With r2SCAN+rVV10, we obtain for the etch step *Ta + *OH + HF(g) + NH3(g) → *Ta-F + H2O(g) + NH3(g) (HF turning OH into H2O, with NH3 as the proton's relay) on noncrystalline Ta2O5 surface with 4.7 OH per 100 Å² (at a site with one Ta that starts bonded to O at 1.88, O at 1.89, O at 1.90, O at 1.91 and O at 2.05 Å, 1.27 nm² cell) (remark: not checked against measurements; a better way to the gas may need less; one patch of a glass that a learned potential made; the surface is metastable, as it has a lower form) a total desorption energy of the two gaseous products of 1.64 eV.